formula & space group & case & functional & remark & result \\
\hline
rhombohedral SrIrGe$_{2}$ & #166 & (0001) in-plane biaxial strain of +2.25%, no out-of-plane cell relaxation & r2SCAN meta-GGA & - & average DOS within approximately ±0.2 eV of the Fermi level 0.652 states/eV per atom; average electron speed at the Fermi level 3.993 10⁵ m/s; E$_{strain}$ 17.18 meV/atom; half-trace of the in-plane stress tensor (compression negative) 5.684 GPa \\
trigonal ZrVSe$_{2}$Te$_{2}$ & #156 & - & r2SCAN+rVV10 & - & average DOS within approximately ±0.2 eV of the Fermi level 0.467 states/eV per atom; spin polarization ratio near the Fermi energy 62.44 %; max. atomic spin moment m$_{s}$ 1.586 μB \\
cubic ScZrRuFe & #216 & (001) biaxial strain, ε = -1.5% & MN12-L & - & average DOS within approximately ±0.2 eV of the Fermi level 0.415 states/eV per atom; average electron speed at the Fermi level 6.531 10⁵ m/s \\
ZrTiV2N2 & Pm & - & HISS & - & average DOS within approximately ±0.2 eV of the Fermi level 0.341 states/eV per atom \\
LaCuP & I41md & - & vdW-DF-cx & - & average DOS within approximately ±0.2 eV of the Fermi level 0.659 states/eV per atom \\
tetragonal TiNiCuSi$_{2}$ & #119 & - & HSE06 hybrid DFT & - & average DOS within approximately ±0.2 eV of the Fermi level 0.293 states/eV per atom; Voigt–Reuss–Hill shear modulus 68.94 GPa; aggregate Young's modulus Y (VRH) 181.9 GPa; C11 210.0 GPa; C12 140.3 GPa; C13 132.8 GPa \\
orthorhombic NbV$_{2}$Si$_{6}$ & #21 & - & DFT (PBEsol) & - & average DOS within approximately ±0.2 eV of the Fermi level 0.512 states/eV per atom \\
tetragonal Ta$_{2}$NbIr & #131 & - & HSE06 hybrid DFT & - & average DOS within approximately ±0.2 eV of the Fermi level 0.306 states/eV per atom \\
rutile WO$_{2}$ & #136 & (100) biaxial strain, ε = -0.5% & HSE06 hybrid DFT & - & average DOS within approximately ±0.2 eV of the Fermi level 0.211 states/eV per atom \\
L12 Pt3In & Pm-3m & - & AM05 & - & average DOS within approximately ±0.2 eV of the Fermi level 0.741 states/eV per atom; average electron speed at the Fermi level 3.995 10⁵ m/s \\
tetragonal Fe$_{2}$PtPd & #123 & - & HLE17 & - & average DOS within approximately ±0.2 eV of the Fermi level 0.774 states/eV per atom; average electron speed at the Fermi level 3.950 10⁵ m/s; spin polarization ratio near the Fermi energy -72.79 %; max. atomic spin moment m$_{s}$ 3.145 μB \\
trigonal Pt$_{3}$SeS$_{3}$Te$_{2}$ & #156 & - & r2SCAN+D3(BJ) & - & average DOS within approximately ±0.2 eV of the Fermi level 0.318 states/eV per atom \\
tetragonal Ti$_{2}$CuIn & #123 & - & r2SCAN meta-GGA & - & average DOS within approximately ±0.2 eV of the Fermi level 0.570 states/eV per atom; average electron speed at the Fermi level 4.249 10⁵ m/s; spin polarization ratio near the Fermi energy 22.81 % \\
rhombohedral NbTa$_{2}$C$_{2}$ & #166 & using the NbV$_{2}$C$_{2}$ cell parameters & DFT-LDA & - & average DOS within approximately ±0.2 eV of the Fermi level 0.305 states/eV per atom \\
cubic NbAgCo$_{4}$ & #216 & - & DFT-LDA & - & average DOS within approximately ±0.2 eV of the Fermi level 1.428 states/eV per atom; spin polarization ratio near the Fermi energy -51.33 %; max. atomic spin moment m$_{s}$ 0.679 μB \\
cubic W$_{6}$PtAg & #200 & using the Nb$_{6}$PtAg cell parameters & optB88-vdW & - & average DOS within approximately ±0.2 eV of the Fermi level 1.022 states/eV per atom \\
tetragonal Y$_{3}$Ru$_{2}$Ni & #123 & (110) biaxial strain, ε = +1% & HSE06 hybrid DFT & - & average DOS within approximately ±0.2 eV of the Fermi level 0.340 states/eV per atom; E$_{strain}$ 2.346 meV/atom; half-trace of the in-plane stress tensor (compression negative) 1.874 GPa \\
tetragonal CuAuSn & #107 & - & optB88-vdW & doubtful: the k-mesh, or the interpolation on it, may be too coarse & average DOS within approximately ±0.2 eV of the Fermi level 0.328 states/eV per atom; average electron speed at the Fermi level 9.634 10⁵ m/s \\
ScHf4Ti & Amm2 & +2.4% biaxial strain in the (100) plane, other dimensions held & HSE06 hybrid DFT & - & average DOS within approximately ±0.2 eV of the Fermi level 0.527 states/eV per atom; E$_{strain}$ 19.16 meV/atom; half-trace of the in-plane stress tensor (compression negative) 5.461 GPa \\
Zr2Pt3In2 & R-3m & - & DFT-LDA & - & average DOS within approximately ±0.2 eV of the Fermi level 0.592 states/eV per atom \\
monoclinic ZnPt$_{2}$Si$_{2}$ & #12 & - & AM05 & - & average DOS within approximately ±0.2 eV of the Fermi level 0.284 states/eV per atom \\
orthorhombic LaYRu$_{2}$Co$_{2}$B$_{4}$ & #21 & uniaxial strain ε = +0.75% along [100] & DFT (PBEsol) & - & average DOS within approximately ±0.2 eV of the Fermi level 0.287 states/eV per atom; E$_{strain}$ 0.661 meV/atom; uniaxial stress σ (positive in tension) 2.284 GPa \\
Mg3Zn2Cu & Cmmm & - & v2-sregTM & - & average DOS within approximately ±0.2 eV of the Fermi level 0.289 states/eV per atom \\
tetragonal SrPtGe$_{3}$ & #107 & uniaxial strain ε = +3.6% along [001] & DFT (PBEsol) & - & average DOS within approximately ±0.2 eV of the Fermi level 0.308 states/eV per atom; E$_{strain}$ 6.310 meV/atom; uniaxial stress σ (positive in tension) 2.986 GPa \\